First-principles data

adlayer of atomic Mo on Mo(321), 1.11 nm² cell; rev-vdW-DF2; electron work function at a surface coverage of 0.9 nm⁻²: 4.35 eV; mean Bader partial charge summed over each adsorbate, at 0.9 adsorbates per square nanometer: -0.13 e; electron work function at a surface coverage of 5.4 nm⁻²: 4.43 eV; mean Bader partial charge summed over each adsorbate, at 5.4 adsorbates per square nanometer: -0.13 e; electron work function at a surface coverage of 10.8 nm⁻²: 4.45 eV; mean Bader partial charge summed over each adsorbate, at 10.8 adsorbates per square nanometer: -0.08 e
Ru(0001) slab with an adatom, 1.57 nm² cell; r2SCAN+rVV10; work function (WF): 4.77 eV